Simulation summary

When gaseous IrF6 (name: iridium hexafluoride) is calculated with binary-encounter-Bethe (BEB) theory on G0W0 levels//ωB97X-D3(BJ) (remark: not checked against measurements), the maximum total electron-impact ionization cross section is 11.6 Å² and the electron energy at the ionization cross section maximum is 117 eV.
When gaseous AlCl2(NiPr2) (name: dichloro(diisopropylamido)aluminium) is calculated with binary-encounter-Bethe (BEB) theory on G0W0 levels//ωB97X-D3(BJ) (remark: this method missed its lab check), the maximum total electron-impact ionization cross section is 29.1 Å².
When gaseous Cu(hfac)(vtms) (name: (hexafluoroacetylacetonato)(vinyltrimethylsilane)copper) is calculated with binary-encounter-Bethe (BEB) theory on G0W0 levels//ωB97X-D3(BJ) (remark: not checked against measurements), the maximum total electron-impact ionization cross section is 38.1 Å² and the electron energy at the ionization cross section maximum is 96 eV.
When gaseous MoO2Cl(NH2) (name: amidochlorodioxomolybdenum) is calculated with binary-encounter-Bethe (BEB) theory on G0W0 levels//ωB97X-D3(BJ) (remark: not checked against measurements), the maximum total electron-impact ionization cross section is 13.3 Å² and the electron energy at the ionization cross section maximum is 84 eV.
We ran binary-encounter-Bethe (BEB) theory on G0W0 levels//ωB97X-D3(BJ) on gaseous CoS2 (name: cobalt disulfide) (remark: not checked against measurements; a ground state's spin is unsure) and found that its maximum total electron-impact ionization cross section is 11.0 Å² and its electron energy at the ionization cross section maximum is 68 eV.
When gaseous MgCpCl (name: chloro(cyclopentadienyl)magnesium) is calculated with binary-encounter-Bethe (BEB) theory on G0W0 levels//ωB97X-D3(BJ) (remark: this method missed its lab check), the maximum total electron-impact ionization cross section is 17.6 Å².
We ran binary-encounter-Bethe (BEB) theory on G0W0 levels//ωB97X-D3(BJ) on gaseous S2 (name: disulfur) (remark: this method missed its lab check) and found that its maximum total electron-impact ionization cross section is 7.40 Å².
We ran binary-encounter-Bethe (BEB) theory on G0W0 levels//ωB97X-D3(BJ) on gaseous Nb(O)Me3 (name: trimethyloxoniobium) (remark: not checked against measurements) and found that its maximum total electron-impact ionization cross section is 16.6 Å² and its electron energy at the ionization cross section maximum is 74 eV.
We ran binary-encounter-Bethe (BEB) theory on G0W0 levels//ωB97X-D3(BJ) on gaseous CHFI2 (name: fluorodiiodomethane) (remark: this method missed its lab check) and found that its maximum total electron-impact ionization cross section is 13.7 Å².
When gaseous BCl3(OMe2) (name: trichloro(dimethyl ether)boron) is calculated with binary-encounter-Bethe (BEB) theory on G0W0 levels//ωB97X-D3(BJ) (remark: this method missed its lab check), the maximum total electron-impact ionization cross section is 19.9 Å².
When gaseous InMe2(vinyl) (name: dimethyl(vinyl)indium) is calculated with binary-encounter-Bethe (BEB) theory on G0W0 levels//ωB97X-D3(BJ) (remark: this method missed its lab check), the maximum total electron-impact ionization cross section is 16.7 Å².
When gaseous MoCl3(PMe3) (name: trichloro(trimethylphosphine)molybdenum) is calculated with binary-encounter-Bethe (BEB) theory on G0W0 levels//ωB97X-D3(BJ) (remark: not checked against measurements; a ground state's spin is unsure), the maximum total electron-impact ionization cross section is 29.9 Å² and the electron energy at the ionization cross section maximum is 68 eV.
We ran binary-encounter-Bethe (BEB) theory on Hartree-Fock orbitals with an ωB97M-V threshold on gaseous GeMeBr3 (name: tribromo(methyl)germane) (remark: this method missed its lab check) and found that its maximum total electron-impact ionization cross section is 17.1 Å².
When gaseous Al(C5Me5)Me2 (name: dimethyl(pentamethylcyclopentadienyl)aluminium) is calculated with binary-encounter-Bethe (BEB) theory on Hartree-Fock orbitals with an ωB97M-V threshold (remark: this method missed its lab check), the maximum total electron-impact ionization cross section is 32.6 Å².
When gaseous As(tBu) (name: (tert-butyl)arsenic) is calculated with binary-encounter-Bethe (BEB) theory on G0W0 levels//ωB97X-D3(BJ) (remark: this method missed its lab check), the maximum total electron-impact ionization cross section is 16.2 Å².
When gaseous Hf(NMe2)3(SMe) (name: tris(dimethylamido)(methanethiolato)hafnium) is calculated with binary-encounter-Bethe (BEB) theory on G0W0 levels//ωB97X-D3(BJ) (remark: not checked against measurements), the maximum total electron-impact ionization cross section is 39.0 Å² and the electron energy at the ionization cross section maximum is 70 eV.
We ran binary-encounter-Bethe (BEB) theory on G0W0 levels//ωB97X-D3(BJ) on gaseous Zn(CH2tBu)Cl (name: chloro(neopentyl)zinc) (remark: this method missed its lab check) and found that its maximum total electron-impact ionization cross section is 20.6 Å².
When gaseous MoCp(OH)2 (name: (cyclopentadienyl)dihydroxomolybdenum) is calculated with binary-encounter-Bethe (BEB) theory on G0W0 levels//ωB97X-D3(BJ) (remark: not checked against measurements; a ground state's spin is unsure), the maximum total electron-impact ionization cross section is 22.8 Å² and the electron energy at the ionization cross section maximum is 74 eV.
We ran binary-encounter-Bethe (BEB) theory on Hartree-Fock orbitals with an ωB97M-V threshold on gaseous GaMe2(acac) (name: (acetylacetonato)dimethylgallium) (remark: this method missed its lab check) and found that its maximum total electron-impact ionization cross section is 22.1 Å².
When gaseous SnPhCl3 (name: trichloro(phenyl)tin) is calculated with binary-encounter-Bethe (BEB) theory on G0W0 levels//ωB97X-D3(BJ) (remark: this method missed its lab check), the maximum total electron-impact ionization cross section is 27.0 Å².
We ran binary-encounter-Bethe (BEB) theory on G0W0 levels//ωB97X-D3(BJ) on gaseous SiF(SH) (name: fluoro(sulfanyl)silicon) (remark: this method missed its lab check) and found that its maximum total electron-impact ionization cross section is 8.31 Å².
When gaseous HfCpMe (name: (cyclopentadienyl)(methyl)hafnium) is calculated with binary-encounter-Bethe (BEB) theory on G0W0 levels//ωB97X-D3(BJ) (remark: not checked against measurements; spin-contaminated), the maximum total electron-impact ionization cross section is 22.0 Å² and the electron energy at the ionization cross section maximum is 64 eV.
When gaseous SiEtF (name: ethylfluorosilicon) is calculated with binary-encounter-Bethe (BEB) theory on G0W0 levels//ωB97X-D3(BJ) (remark: this method missed its lab check), the maximum total electron-impact ionization cross section is 10.3 Å².
When gaseous InF2Cl (name: chlorodifluoroindium) is calculated with binary-encounter-Bethe (BEB) theory on G0W0 levels//ωB97X-D3(BJ) (remark: this method missed its lab check), the maximum total electron-impact ionization cross section is 9.20 Å².